DFT results

| formula | symmetry | case | method | remark | result |
|---|---|---|---|---|---|
| C15 uranium dialuminide | - | strontium atom occupying a uranium lattice site, 1/8 substitution | HISS | doubtful: the cells may be in different spin or electronic states, so their differences needn't come from the stated change | density of states within about 0.4 eV of the Fermi level 0.469 states/eV per atom; spin polarisation near the Fermi level 6.06 %; net spin moment of the cell 19.38 μB; largest spin moment on one atom 2.342 μB |
| Sc₂RuAgC | #123 | silicon atom occupying a carbon lattice site, 1/6 substitution | r²SCAN | - | density of states within about 0.4 eV of the Fermi level 0.521 states/eV per atom |
| ScRuC₂ | #129 | - | HSE | - | density of states within about 0.4 eV of the Fermi level 0.393 states/eV per atom |
| HfTa₃V₄C₈ | #6 | niobium atom occupying a vanadium lattice site (site 2 of 4), 1/8 substitution | HSE | - | density of states within about 0.4 eV of the Fermi level 0.317 states/eV per atom |
| HfRu2FeC | P2/m | Nb substituting for Hf, 1 in 6 | r²SCAN | - | density of states within about 0.4 eV of the Fermi level 0.434 states/eV per atom |
| SrAg₂AlSe₄ | #23 | - | r²SCAN | - | density of states within about 0.4 eV of the Fermi level 0.269 states/eV per atom |
| CoGa₂ | #63 | - | r²SCAN+rVV10 | - | density of states within about 0.4 eV of the Fermi level 0.370 states/eV per atom |
| Y₄Au₃Zn | #123 | nickel atom occupying a zinc lattice site, 1/4 substitution | HSE | - | density of states within about 0.4 eV of the Fermi level 0.477 states/eV per atom |
| β-WB | Cmcm | - | r²SCAN | - | density of states within about 0.4 eV of the Fermi level 0.357 states/eV per atom |
| Hf2S | P63/mmc | Sr substituting for Hf, 1 in 16 | r²SCAN | - | density of states within about 0.4 eV of the Fermi level 0.318 states/eV per atom |
| Pd4AuIn3 | P4/mmm | neutral Au-on-In antisite (site 2 of 3), 32-atom cell | r²SCAN+SOC | - | density of states within about 0.4 eV of the Fermi level 0.349 states/eV per atom |
| ScTiNi₂ | #123 | - | SCAN | - | density of states within about 0.4 eV of the Fermi level 0.820 states/eV per atom |
| Ca2LaAg2Al7 | R-3m | - | r²SCAN+rVV10 | - | density of states within about 0.4 eV of the Fermi level 0.383 states/eV per atom |
| Sc4TeSe3 | Pmmm | neutral O interstitial, 32-atom cell | OFR2 | doubtful: the average over energy may be far from the value at the Fermi level itself, and can even change the other way | density of states within about 0.4 eV of the Fermi level 0.606 states/eV per atom |
| Au₂AgSn | #123 | palladium atom occupying a silver lattice site, 1/8 substitution | HSE | - | density of states within about 0.4 eV of the Fermi level 0.262 states/eV per atom |
| La₃Fe₂Cu₂Si₄ | #71 | neutral boron interstitial, periodic cell with 33 atoms | HSE | - | density of states within about 0.4 eV of the Fermi level 0.448 states/eV per atom |